Simulation summary

Sr-site-substituted SrTiO$_{3}$ in the perovskite structure (1 Zn per 8 f.u.), stress-free, space group Amm2, pseudocubic axes a ≤ b ≤ c by DFT-LDA (remark: not checked against measurements) -> unit cell parameter a 3.803 angstrom, b 3.880 angstrom, c-axis lattice constant 3.880 angstrom, V$_{f}$.u. 57.24 Å3, average M–X–M angle between connected octahedra 164.8 degrees, maximum deviation from 90° of the angles between lattice vectors 0.8 degrees
SrSnO$_{3}$ in its perovskite form, biaxially strained (111) film, ε = +2%, space group P21/c, pseudo-cubic frame with a ≤ b ≤ c by GGA-PBEsol (remark: not checked against measurements) -> unit cell parameter a 4.074 angstrom, b 4.074 angstrom, c-axis lattice constant 4.083 angstrom, V$_{f}$.u. 67.72 Å3, average M–X–M angle between connected octahedra 155.8 degrees, maximum deviation from 90° of the angles between lattice vectors 1.4 degrees
amorphous oxide of In and Ga in the atomic ratio 1:2, O atom (bonded to 3 Ga; 3.22 Å from the defect) at an O vacancy holding two H (charge +2; as one H on metal and a hydroxyl; the missing O was bonded to 4 Ga; nearest metals Ga at 1.8 Å, Ga at 2.0 Å, Ga at 2.2 Å, Ga at 2.2 Å and Ga at 3.3 Å) by HSE06 on r2SCAN geometries (remark: such values missed their lab check; a learned potential made the glass) -> ¹⁷O C_Q 5.04 MHz
O migration at Ru(10-10) (toward the bulk), O at 1.4 at./nm², from its strongest binding site on the surface to its strongest within 2.15 Å below it by r2SCAN+rVV10 on rescaled rev-vdW-DF2 geometries -> overall activation barrier E$_{a}$ (not ZPE-corrected) 3.83 eV
dissociative ionization of gaseous NbO(NH$_{2}$)$_{2}$ to NbO(NH$_{2}$)⁺ + NH$_{2}$ + 2e⁻ by electron impact by B2GP-PLYP-D3(BJ)//ωB97X-D3(BJ) (remark: not checked against measurements) -> thermochemical threshold E$_{th}$(0 K) 11.29 eV
bare C54-phase TiSi$_{2}$(001), reaction HfCp2Me2 → Hf(C5H5)2Me* + Me* (with further changes of bonds; HfCp2Me2 = bis(cyclopentadienyl)dimethylhafnium), 1.57 nm² periodic slab, gas held at 10 Pa by transition-state theory on optB88-vdW//r2SCAN+rVV10 (remark: r2SCAN+rVV10 missed its lab check on sticking probabilities; a lower path may exist; a lower, reacted state exists; other bonds change too; the product can fall back, so it assumes a further step that takes 1 s; the slab has a lower form; with estimated vibrations) -> log10(r$_{net}$ / s⁻¹) per site at 150 °C, competing reactions neglected -3.0, log10(r$_{net}$ / s⁻¹) per site at 250 °C, competing reactions neglected -3.6, log10(r$_{net}$ / s⁻¹) per site at 350 °C, competing reactions neglected -5.4, log10(r$_{net}$ / s⁻¹) per site at 450 °C, competing reactions neglected -6.8
wurtzite AlN in P63mc, Sr on Al's site, charge -1, no free-carrier scattering, 1e20 defects/cm³, averaged over directions by PBEsol (partly with r2SCAN force constants) + T-matrix and Boltzmann transport (remark: the same calculation in r2SCAN missed its lab check on dopants that give free carriers; the defect's scattering is probably a little low) -> κ$_{L}$ (300 K, defect IFC perturbation only) 131 W/(m K)
gas-phase dissociative electron attachment e⁻ + TeEtF → TeF + C2H5⁻ by CCSD(T)//ωB97X-D3(BJ) (remark: not checked against measurements) -> thermochemical threshold E$_{th}$(0 K) 2.46 eV
a-InGaZnO$_{4}$ (low density, 4.75 g/cc), O atom (bonded to 3 In; 3.34 Å from the defect) at an O vacancy holding one H (charge +1; as H on metal; the missing O was bonded to 2 In, 1 Ga and 1 Zn; nearest metals Ga at 2.0 Å, In at 2.0 Å, In at 2.5 Å, Zn at 2.8 Å and Zn at 3.5 Å) by r²SCAN (remark: not checked against measurements; a learned potential made the glass; without the cell's charged background, about 0.2 eV higher per unit of positive charge; with the core hole its sign may differ) -> O 1s binding energy shift in the initial-state approximation, relative to the O mean in the pristine film -0.06 eV, O 1s binding energy shift without final-state effects, relative to the same atom in the absence of the defect 0.35 eV
a shorted capacitor of tetragonal (P4mm) BaTiO3 (001) between V(001) electrodes, 17 cation planes thick, ending in TiO2, bcc V strained to fit the film, abrupt single-domain model by RPBE on r2SCAN+rVV10 geometries (remark: the same calculation in HSE06 missed its lab check; the electrode is strained by up to 5.9%; carriers spilled into the film in r2SCAN+rVV10, so barriers and fields reflect a pinned band edge, not the interface) -> φ$_{Bn}$ at the interface where P points from the electrode into the film 0.01 eV, φ$_{Bn}$ at the interface where P points from the film into the electrode -0.20 eV, hole Schottky barrier height with polarization pointing away from the interface 1.89 eV, hole Schottky barrier height with polarization pointing toward the interface 2.10 eV
monoclinic ZrO2 in P21/c, interstitial Zr, in its lowest form at each charge by HSE (remark: the supercell may bias an open shell's anisotropy; not checked against measurements) -> hydrostatic strain-induced shift in formation energy for charge state q = +3 at ΔV/V = -1.5%, with E$_{F}$ at the valence band maximum 340 meV, hydrostatic strain-induced shift in formation energy for charge state q = +3 at ΔV/V = +1.5%, with E$_{F}$ at the valence band maximum -399 meV, formation energy at -2% (001) biaxial strain relative to the unstrained crystal, charge state +3, Fermi level at the valence band maximum 257 meV, formation energy at +2% (001) biaxial strain relative to the unstrained crystal, charge state +3, Fermi level at the valence band maximum -460 meV, strain-induced shift in formation energy for charge state q = +3 with E$_{F}$ at the valence band maximum, uniaxial stress along [100], ε = -1% 27 meV, strain-induced shift in formation energy for charge state q = +3 with E$_{F}$ at the valence band maximum, uniaxial stress along [100], ε = +1% -40 meV
amorphous carbon-doped silicon oxide (SiCOH) with a methyl/Si molar ratio of unity (represented by Si$_{22}$C$_{22}$O$_{33}$H$_{66}$), one NH3 molecule, at the limiting aperture of a single model cell, centered 1.5 Å from the closest atom of the undeformed glass, with a nearest contact of 2.00 Å from diffusant H to network H by r2SCAN+rVV10 (remark: not checked against measurements; the glass is a bond-switching model; one of the path's saddles is unconfirmed, so the barrier may be too low) -> permeation barrier (highest point on the lowest-barrier path through the glass, relative to the free gas) 0.23 eV, migration energy E$_{m}$ (deepest site to the peak of the lowest-barrier path across the glass) 0.61 eV, permeation-barrier zero-point correction ΔE$_{ZPE}$ 0.07 eV